Computed values

DFT (r2SCAN) predicts that NaCa2Al2(PO4)2(OH)F4·2H2O (space group P21/m) (at 300 K) has a grain-interior phonon thermal conductivity parallel to a at 100 nm grain size of 2.5 W m⁻¹ K⁻¹, an intragranular κ_lat along the b axis (grain size 100 nm) of 2.2 W m⁻¹ K⁻¹ and a grain-interior phonon thermal conductivity parallel to c at 100 nm grain size of 2.0 W m⁻¹ K⁻¹.
DFT (r2SCAN) predicts that CdCu2GeSe2S2 (space group Fmm2, no. 42) (at T = 300 K) has a grain-interior phonon thermal conductivity parallel to a at 100 nm grain size of 2.0 W m⁻¹ K⁻¹, an intragranular κ_lat along the b axis (grain size 100 nm) of 2.0 W m⁻¹ K⁻¹ and a grain-interior phonon thermal conductivity parallel to c at 100 nm grain size of 1.4 W m⁻¹ K⁻¹.
DFT (r2SCAN) predicts that Zr3Li14K2O14 (space group Immm, no. 71) (at T = 300 K) has a grain-interior phonon thermal conductivity parallel to a at 100 nm grain size of 2.2 W m⁻¹ K⁻¹, an intragranular κ_lat along the b axis (grain size 100 nm) of 2.3 W m⁻¹ K⁻¹ and a grain-interior phonon thermal conductivity parallel to c at 100 nm grain size of 1.8 W m⁻¹ K⁻¹.
DFT (r2SCAN) predicts that Sr2MnZrS5 (space group Cmc21) (at 600 K) has a grain-interior phonon thermal conductivity parallel to a at 100 nm grain size of 1.2 W m⁻¹ K⁻¹, an intragranular κ_lat along the b axis (grain size 100 nm) of 0.58 W m⁻¹ K⁻¹ and a grain-interior phonon thermal conductivity parallel to c at 100 nm grain size of 0.49 W m⁻¹ K⁻¹.
r2SCAN+U predicts that NaHoNiWO6 (space group P21) (at 300 K) has a grain-interior phonon thermal conductivity parallel to a at 100 nm grain size of 2.9 W m⁻¹ K⁻¹, an intragranular κ_lat along the b axis (grain size 100 nm) of 3.1 W m⁻¹ K⁻¹ and a grain-interior phonon thermal conductivity parallel to c at 100 nm grain size of 2.2 W m⁻¹ K⁻¹.
r2SCAN+U predicts that Ta2Ni2Mg2O9 (space group P-3c1, no. 165) (at T = 300 K) has a grain-interior phonon thermal conductivity parallel to a at 100 nm grain size of 4.7 W m⁻¹ K⁻¹, an intragranular κ_lat along the b axis (grain size 100 nm) of 4.7 W m⁻¹ K⁻¹ and a grain-interior phonon thermal conductivity parallel to c at 100 nm grain size of 3.9 W m⁻¹ K⁻¹.
r2SCAN+rVV10 gives Ba3Mg2Cu2Sb4 (space group P-3m1) (at 300 K) a grain-interior phonon thermal conductivity parallel to a at 100 nm grain size of 2.6 W m⁻¹ K⁻¹, an intragranular κ_lat along the b axis (grain size 100 nm) of 2.6 W m⁻¹ K⁻¹ and a grain-interior phonon thermal conductivity parallel to c at 100 nm grain size of 1.9 W m⁻¹ K⁻¹.
DFT (r2SCAN) gives PdBa4O6 (space group R-3c, no. 167) (at T = 300 K) a grain-interior phonon thermal conductivity parallel to a at 100 nm grain size of 2.0 W m⁻¹ K⁻¹, an intragranular κ_lat along the b axis (grain size 100 nm) of 2.0 W m⁻¹ K⁻¹ and a grain-interior phonon thermal conductivity parallel to c at 100 nm grain size of 2.5 W m⁻¹ K⁻¹.